Computed values

When H abstraction from HCOOH* to give COOH* and H* on Ru(10-15) bearing 1.8 PhEt per nm² (1.69 nm² cell, PhEt: ethylbenzene) is calculated with optB88-vdW//rev-vdW-DF2 (remark: the same calculation in rev-vdW-DF2 missed its lab check on clean surfaces' barriers; the saddle is mainly another motion than the bond's breaking), the reverse activation barrier from the separately adsorbed products is 0.77 eV.